First-principles data

- Cs2MgPbTe4 (I-42m): GGA-PBEsol (remark: without LO-TO splitting) highest Γ-point phonon frequency 233 cm⁻¹
- vanadium monoarsenide (I4$_{1}$md): PET-OMAD-S (machine-learned potential) (remark: without LO-TO splitting) highest Γ-point phonon frequency 323 cm⁻¹